Calculated properties

crystal, symmetry, case, method, cell volume per atom [A^3/atom]
Ta3Os, Fm-3m, ISPIN = 1, DFT-PBE, 16.9